We ran r2SCAN on In on Hf's site next to N on O's site in monoclinic HfO2 in P21/c and found that its metastable (3+/2+) level relative to the valence band maximum is 0.81 eV, its metastable (2+/+) level relative to the valence band maximum is 0.71 eV, its metastable (+/0) level relative to the valence band maximum is 1.46 eV, its metastable (0/−) level relative to the valence band maximum is 1.17 eV and its metastable (−/2−) level relative to the valence band maximum is 1.30 eV.